{"formula": "gaseous CrO2(OH)", "case": "name: hydroxodioxochromium", "xc": "binary-encounter-Bethe (BEB) theory on G0W0 levels//ωB97X-D3(BJ)", "remark": "not checked against measurements", "total electron-impact ionization cross section at 12 eV [Å²]": 0.0346, "total electron-impact ionization cross section at 15 eV [Å²]": 0.606, "total electron-impact ionization cross section at 20 eV [Å²]": 2.24, "total electron-impact ionization cross section at 30 eV [Å²]": 4.67, "total electron-impact ionization cross section at 50 eV [Å²]": 7.13, "total electron-impact ionization cross section at 70 eV [Å²]": 8.04}
{"formula": "gaseous PbH4", "case": "name: lead tetrahydride", "xc": "binary-encounter-Bethe (BEB) theory on G0W0 levels//ωB97X-D3(BJ)", "remark": "not checked against measurements; too low, as an outer core shell is left out", "total electron-impact ionization cross section at 12 eV [Å²]": 0.151, "total electron-impact ionization cross section at 15 eV [Å²]": 1.42, "total electron-impact ionization cross section at 20 eV [Å²]": 3.14, "total electron-impact ionization cross section at 30 eV [Å²]": 5.15, "total electron-impact ionization cross section at 50 eV [Å²]": 6.14, "total electron-impact ionization cross section at 70 eV [Å²]": 6.01}
{"formula": "gaseous SiMe2(OH)2", "case": "name: dihydroxydimethylsilane", "xc": "binary-encounter-Bethe (BEB) theory on G0W0 levels//ωB97X-D3(BJ)", "remark": "not checked against measurements", "total electron-impact ionization cross section at 12 eV [Å²]": 0.111, "total electron-impact ionization cross section at 15 eV [Å²]": 1.13, "total electron-impact ionization cross section at 20 eV [Å²]": 4.03, "total electron-impact ionization cross section at 30 eV [Å²]": 8.38, "total electron-impact ionization cross section at 50 eV [Å²]": 12.1, "total electron-impact ionization cross section at 70 eV [Å²]": 13.1}
{"formula": "gaseous SiHMe(OEt)2", "case": "name: diethoxy(methyl)silane (DEMS)", "xc": "binary-encounter-Bethe (BEB) theory on G0W0 levels//ωB97X-D3(BJ)", "remark": "not checked against measurements", "total electron-impact ionization cross section at 12 eV [Å²]": 0.316, "total electron-impact ionization cross section at 15 eV [Å²]": 2.07, "total electron-impact ionization cross section at 20 eV [Å²]": 6.79, "total electron-impact ionization cross section at 30 eV [Å²]": 14.0, "total electron-impact ionization cross section at 50 eV [Å²]": 20.0, "total electron-impact ionization cross section at 70 eV [Å²]": 21.5}
{"formula": "gaseous MoO2Cl(OEt)", "case": "name: chloro(ethoxo)dioxomolybdenum", "xc": "binary-encounter-Bethe (BEB) theory on G0W0 levels//ωB97X-D3(BJ)", "remark": "not checked against measurements", "total electron-impact ionization cross section at 12 eV [Å²]": 0.0666, "total electron-impact ionization cross section at 15 eV [Å²]": 1.46, "total electron-impact ionization cross section at 20 eV [Å²]": 5.19, "total electron-impact ionization cross section at 30 eV [Å²]": 10.8, "total electron-impact ionization cross section at 50 eV [Å²]": 15.9, "total electron-impact ionization cross section at 70 eV [Å²]": 17.4}
{"formula": "gaseous SiCl3(hfac)", "case": "name: trichloro(hexafluoroacetylacetonato)silane", "xc": "binary-encounter-Bethe (BEB) theory on Hartree-Fock orbitals with an ωB97M-V threshold", "remark": "not checked against measurements", "total electron-impact ionization cross section at 12 eV [Å²]": 0.123, "total electron-impact ionization cross section at 15 eV [Å²]": 1.20, "total electron-impact ionization cross section at 20 eV [Å²]": 4.79, "total electron-impact ionization cross section at 30 eV [Å²]": 12.5, "total electron-impact ionization cross section at 50 eV [Å²]": 20.9, "total electron-impact ionization cross section at 70 eV [Å²]": 24.0}